Computed values

AuBiTe2 (space group P3m1) by SCAN (remark: doubtful: it includes the strain energy of another functional's geometry) -> ΔHf 0.01 eV per atom
trigonal VTiBa₂S₆ (space group No. 164) by DFT (PBEsol) -> ΔHf -1.58 eV per atom